First-principles data

Crystal	Space group	System	Method	Remark	Result
Sc$_{2}$Hg$_{3}$Sb$_{4}$	P$\bar{4}$3m, #215	uniaxial [110] strain of +3.6%, laterally clamped	PET-MAD-S 1.6 (machine-learned potential)	-	strain-induced change in total energy 9.122 meV atom⁻¹; uniaxial normal stress (compression negative) 2.398 GPa
beta-TeO2	Pbca	-4.5% biaxial strain in the (001) plane	MACE-MPA-0+D3(BJ) (machine-learned potential)	-	strain-induced change in total energy 18.66 meV atom⁻¹; average in-plane normal stress (+ tensile, − compressive) -4.357 GPa
In$_{3}$GaTeS$_{3}$	Pm, #6	(001) in-plane biaxial strain of -0.5%	DFT (r2SCAN)	-	strain-induced change in total energy 0.262 meV atom⁻¹; average in-plane normal stress (+ tensile, − compressive) -0.243 GPa
Hf$_{3}$Ti$_{2}$In$_{3}$	Immm, #71	+2.4% shear deformation between [001] and [100]	PET-MAD-S 1.6 (machine-learned potential)	-	strain-induced change in total energy 2.056 meV atom⁻¹; τ 1.381 GPa
KYbBr$_{3}$	Pm$\bar{3}$m, #221	+1.5% equibiaxial strain in (111), other strain components zero	DFT (r2SCAN)	4f levels left out	strain-induced change in total energy 2.519 meV atom⁻¹; average in-plane normal stress (+ tensile, − compressive) 0.785 GPa
Nb$_{2}$AlW$_{12}$	I4/m, #87	+1.5% shear deformation between [110] and [001]	PET-MAD-S 1.6 (machine-learned potential)	-	strain-induced change in total energy 1.227 meV atom⁻¹; τ 1.669 GPa
TaNbCo$_{3}$Al$_{3}$	P4mm, #99	(001) in-plane biaxial strain of +1%	MACE-MPA-0 (machine-learned potential)	-	strain-induced change in total energy 1.350 meV atom⁻¹; average in-plane normal stress (+ tensile, − compressive) 1.532 GPa
Nb4ZnC2As	P-6m2	+1.5% biaxial strain in the (0001) plane, other dimensions held	MACE-MPA-0 (machine-learned potential)	-	strain-induced change in total energy 7.780 meV atom⁻¹; average in-plane normal stress (+ tensile, − compressive) 5.436 GPa
FePtPdNi	Pmm2, #25	(100) in-plane biaxial strain of -1.2%	MACE-MPA-0 (machine-learned potential)	-	strain-induced change in total energy 3.340 meV atom⁻¹; average in-plane normal stress (+ tensile, − compressive) -3.337 GPa
SrSiO3	Pm-3m	-0.5% biaxial strain in the (001) plane	DFT-PBEsol	-	strain-induced change in total energy 0.656 meV atom⁻¹; average in-plane normal stress (+ tensile, − compressive) -1.848 GPa
Ni$_{12}$AlAgCu$_{2}$	P$\bar{1}$, #2	(010) in-plane biaxial strain of +3%	EAM (force field)	-	strain-induced change in total energy 10.09 meV atom⁻¹; average in-plane normal stress (+ tensile, − compressive) 4.003 GPa
Ta$_{2}$Co$_{2}$Al	P4/mbm, #127	(001) in-plane biaxial strain of +1.5%	DFT (LDA)	doubtful	strain-induced change in total energy 5.112 meV atom⁻¹
ordered Ge$_{0.875}$Si$_{0.125}$	P$\bar{4}$m2, #115	(001) in-plane biaxial strain of -0.8%	DFT-PBEsol	-	strain-induced change in total energy 1.154 meV atom⁻¹; average in-plane normal stress (+ tensile, − compressive) -1.052 GPa
FeSi-type ruthenium monosilicide	P2$_{1}$3, #198	uniaxially strained by +0.8% along [110]	DFT (r2SCAN)	-	strain-induced change in total energy 0.780 meV atom⁻¹; uniaxial normal stress (compression negative) 2.350 GPa
Ga$_{4}$SiC$_{4}$	P6$_{3}$mc, #186	(0001) in-plane biaxial strain of +1.5%	DFT (r2SCAN)	doubtful: two programs disagree under PBEsol	strain-induced change in total energy 7.397 meV atom⁻¹
CaMn2O5	Pmmn	+3% uniaxial strain along [001], other dimensions held	SevenNet-0 (machine-learned potential)	-	strain-induced change in total energy 3.533 meV atom⁻¹; uniaxial normal stress (compression negative) 3.148 GPa
BaVO$_{3}$	Pm$\bar{3}$m, #221	uniaxially strained by +3% along [111]	MACE-MPA-0 (machine-learned potential)	-	strain-induced change in total energy 8.468 meV atom⁻¹; uniaxial normal stress (compression negative) 6.860 GPa
C15 ZrCo$_{2}$	Fd$\bar{3}$m, #227	(001) in-plane biaxial strain of +0.5%	EAM (force field)	-	strain-induced change in total energy 0.448 meV atom⁻¹; average in-plane normal stress (+ tensile, − compressive) 1.027 GPa
LaZnAl	P6$_{3}$mc, #186	+1.12% shear deformation between [11$\bar{2}$0] and [1$\bar{1}$00]	DFT-PBEsol	-	strain-induced change in total energy 0.367 meV atom⁻¹; τ 0.467 GPa
Rb$_{2}$MnBr$_{4}$	Fmmm, #69	uniaxially strained by +1% along [001]	SevenNet-l3i5 (machine-learned potential)	-	strain-induced change in total energy 0.271 meV atom⁻¹; uniaxial normal stress (compression negative) 0.239 GPa
Y$_{2}$Co$_{6}$Al$_{3}$B	P$\bar{6}$m2, #187	uniaxially strained by -1% along [0001]	MACE-MPA-0 (machine-learned potential)	-	strain-induced change in total energy 0.682 meV atom⁻¹; uniaxial normal stress (compression negative) -1.560 GPa
monoclinic benzene (C$_{6}$H$_{6}$)	-	(001) in-plane biaxial strain of +1.5%	r2SCAN+D3(BJ)-ATM	-	strain-induced change in total energy 0.160 meV atom⁻¹; average in-plane normal stress (+ tensile, − compressive) 0.165 GPa
Ta$_{3}$NbRu$_{3}$Co	Amm2, #38	+4.5% shear deformation between [100] and [001]	DFT (r2SCAN)	-	strain-induced change in total energy 5.064 meV atom⁻¹; τ 2.400 GPa
Pb$_{4}$CdS$_{4}$Te	I4/m, #87	uniaxially strained by +1% along [100]	DFT (r2SCAN)	-	strain-induced change in total energy 0.523 meV atom⁻¹; uniaxial normal stress (compression negative) 0.666 GPa
Pd3Au2Al	Cmmm	-3% biaxial strain in the (001) plane, other dimensions held	PET-OMat-S (machine-learned potential)	-	strain-induced change in total energy 29.15 meV atom⁻¹; average in-plane normal stress (+ tensile, − compressive) -10.65 GPa
NiOF$_{3}$	C2/m, #12	uniaxially strained by -1.6% along [010]	r2SCAN+rVV10	doubtful	strain-induced change in total energy 1.113 meV atom⁻¹
Hg3ZnSTe3	R3m	+3.6% shear strain between [11-20] and [0001]	SevenNet-0 (machine-learned potential)	-	strain-induced change in total energy -4.483 meV atom⁻¹; τ 0.310 GPa
Ti$_{2}$MoGe$_{2}$Si$_{4}$	C222, #21	(100) in-plane biaxial strain of -1.5%	PET-OMAD-S (machine-learned potential)	-	strain-induced change in total energy 7.576 meV atom⁻¹; average in-plane normal stress (+ tensile, − compressive) -5.841 GPa
LiLuNiPb	F-43m	+1% biaxial strain in the (001) plane	MS-B86bl	-	strain-induced change in total energy 1.281 meV atom⁻¹; average in-plane normal stress (+ tensile, − compressive) 1.602 GPa
Au$_{2}$Ag$_{6}$Bi	Immm, #71	+0.75% shear deformation between [100] and [001]	DFT (r2SCAN)	-	strain-induced change in total energy 0.122 meV atom⁻¹; τ 0.273 GPa
K$_{2}$PbCd$_{2}$Te$_{4}$	C2/m, #12	uniaxially strained by +1% along [100]	DFT (r2SCAN)	-	strain-induced change in total energy 0.348 meV atom⁻¹; uniaxial normal stress (compression negative) 0.380 GPa
Ta$_{2}$Nb$_{9}$	C2/m, #12	uniaxial [001] strain of +4.5%, laterally clamped	PET-OMAD-S (machine-learned potential)	-	strain-induced change in total energy 18.29 meV atom⁻¹; uniaxial normal stress (compression negative) 7.247 GPa